r2SCAN+D3(BJ) run on FeNbSe2 (P21/c), isolated sheet, 2 layers finished: density of states within about 0.2 eV of the Fermi level = 0.268 states/eV per atom, spin polarisation near the Fermi level = 1.45 %, largest spin moment on one atom = 2.575 μB
optB86b-vdW run on (100)-oriented Pd2BaSb2 surface (P4/nmm), 9.4 Å film finished: density of states within about 0.2 eV of the Fermi level = 0.560 states/eV per atom